gaseous W(CO)3(PMe3), name: tricarbonyl(trimethylphosphine)tungsten
functional: ωB97M-V//ωB97X-D3(BJ)
remark: not checked against measurements
AIE: 6.81 eV

gaseous ScCp(SH), name: (cyclopentadienyl)(sulfanyl)scandium
functional: ωB97M-V//ωB97X-D3(BJ)
remark: not checked against measurements
AIE: 5.97 eV

gaseous BMe2(NC4H8), name: dimethyl(pyrrolidino)borane
functional: PBE0-D3(BJ)//ωB97X-D3(BJ)
remark: not checked against measurements
AIE: 7.98 eV

gaseous Mo(CO)4(py), name: tetracarbonyl(pyridine)molybdenum
functional: ωB97M-V//ωB97X-D3(BJ)
remark: not checked against measurements; far from the other functionals
AIE: 6.74 eV